Computed values

compound	space group	case	method	result
Cs$_{2}$MgSi	Cmcm	-	DFT (PBEsol)	ΔH$_{f}$ 0.0 eV atom⁻¹
Mg2HgZn2Te5	Imm2	-	evGW@r2SCAN	theoretical max. energy gap near E$_{F}$ 2.084 eV; theoretical energy gap between occupied and unoccupied states 2.084 eV
Y2RuNi3Ga4	P-4m2	Sn substituting for Ga (site 2 of 3), 1 in 16	SevenNet-l3i5 (machine-learned potential)	ΔE$_{sub}$ 0.4 eV
Lu$_{3}$Au$_{5}$	P$\bar{6}$2m	-	hybrid DFT (HSE06)	theoretical energy gap 0.0 eV